Calculated properties

## Mo6SbS8 [R-3], (01-12) slab, S-terminated, with half a plane of S and Mo beneath
r²SCAN results
electron work function: 5.19 eV

## NiIrF6 [P-31c], (10-12) slab, terminated by 2 F, with 2 F beneath, from the bulk band edges
HSE results
valence band maximum below the vacuum level: 9.36 eV

## half-Heusler TiIrSb [F-43m], (100) surface, ending in TiSb over Ir, from the bulk band edges
r²SCAN results
electron affinity (EA): 3.25 eV

## MgHg2Te3 [Cc], (010) surface, ending in Hg2Te2 over MgHgTe2, from the bulk band edges
r2SCAN+rVV10 results
valence band maximum below the vacuum level: 5.43 eV

## TeSe2 [R-3m]
r2SCAN+rVV10 with HSE06 band edges results
p-type pinning level above the valence band edge: 0.09 eV
n-type pinning energy below the conduction band minimum: -0.26 eV

## pyrochlore Lu2V2O7 [Fd-3m], neutral Vac_{Lu}, lutetium-rich environment
r2SCAN+U results
net magnetic moment change Δμ: -3 μB

## Y2Fe2Si2C [C2/m], (100) slab, terminated by half a plane of Y, with C beneath
r²SCAN results
electron work function: 3.03 eV

## high-temperature germanium disulfide, As_{Ge}, crystallographic site 4e, x/a = 0.34, y/b = 0.5, z/c = 0.7
r2SCAN+rVV10 with HSE06 band edges results
spectral width of the emission at T = 300 K (e⁻ capture, initial q = +1): 0.53 eV

## Heusler CuAuZn2, (100) slab, terminated by half a plane of Zn, with CuAu beneath
r²SCAN results
average surface stress (fxx + fyy)/2 (positive in tension): 1.7 N/m

## C15 HfNi2, (100) slab, terminated by half a plane of Hf, with 2 Ni beneath
r²SCAN results
electron work function: 4.02 eV

## lithium hexatitanate [C2/m], Er_{Li}
r2SCAN with HSE06 band edges results
remark: further charges may be stable
number of unpaired non-4f electrons (q = +2): 0.00
number of unpaired non-4f electrons (q = +1): 1

## Y2Au5F21 [P2/c], (10-2) slab, F-terminated, with F and F beneath, from the bulk band edges
r²SCAN results
valence band maximum below the vacuum level: 9.39 eV

## carbon [Fd-3m], nearest-neighbor As_{C}–H_{i} pair
HSE results
remark: As_C–H_i(+2) is lower with its parts further apart
(2+/+) CTL above the VBM: 0.69 eV
(2+/+) CTL below the CBM: 4.62 eV

## wurtzite aluminum nitride [P63mc], V_{N}
r2SCAN with HSE06 band edges results
PL FWHM (300 K, hole capture, initial charge 0): 0.64 eV

## α-silicon nitride, P_{Si}, 6c site (0.09, 0.83, 0.29)
r2SCAN with HSE06 band edges results
remark: further charges may be stable
(+/-) CTL above the VBM: 4.33 eV
(+/-) CTL below the CBM: 1.80 eV

## barium plutonate [Pnma], (001) slab, terminated by 2 O, with O beneath
r²SCAN results
surface energy: 0.97 J/m2

## BiInTeS2 [P21/m], F_{S}, Wyckoff site 2e at 0.9, 0.25, 0.57, growth conditions giving the lowest defect formation energy
r2SCAN+rVV10 with HSE06 band edges results
defect formation energy E^f for a mid-gap Fermi level: -0.08 eV

## Zr3AlC [Cmcm], (011) slab, Zr-terminated, with Zr, Zr and Al2C2 beneath
r²SCAN results
average surface stress (fxx + fyy)/2 (positive in tension): 1.8 N/m

## CaIrZn3 [P4/nmm], (100) surface, ending in CaIrZn over 2 Zn and, on the other side, ending in 2 Zn over CaIrZn
r²SCAN results
surface energy γ̄ (mean of top and bottom surfaces): 1.01 J/m2
tensile surface stress averaged over both faces and all in-plane directions: 1.3 N/m

## spinel magnesium orthogermanate, V_{Mg} migration, ion charge: 2, path: the easiest
HSE06 on a learned potential's paths results
migration barrier: 0.75 eV

## tantalum oxynitride [C2/m], Si_{N}, Wyckoff position 4i (0.05, 0, 0.86)
HSE results
remark: further charges may be stable
(3+/+) CTL above the VBM: 2.90 eV
(3+/+) CTL below the CBM: 0.48 eV
(+/-) CTL above the VBM: 3.03 eV
(+/-) CTL below the CBM: 0.35 eV

## antifluorite potassium telluride, (331) slab, K-terminated, with Te beneath, from the bulk band edges
r2SCAN+rVV10 results
valence band maximum below the vacuum level: 4.23 eV

## TlOBr [Pmmn]
r2SCAN+rVV10 results
monolayer electron affinity χ: 6.01 eV
layer thickness between outermost atomic planes: 6.12 Å
basal spacing of the crystal: 8.72 Å
minimum interlayer atom–atom distance: 3.84 Å

## ordered In0.75Al0.25Sb [P-43m], Si_{Al}, in the growth limit that most favours this defect
r2SCAN+rVV10 with HSE06 band edges results
E_f(q = +1, EF = E_VBM): 0.31 eV
E_f(q = 0, EF = E_VBM): 1.15 eV
E_f(q = -1, EF = E_VBM): 2.71 eV